Calculated properties

DFT (PBE) run on HfZrTaN3 [P3m1, No. 156] finished: calculated energy band gap = 0.00 eV
HSE06@PBE run on Bi2O2Se [I4/mmm] finished: calculated energy band gap = 1.20 eV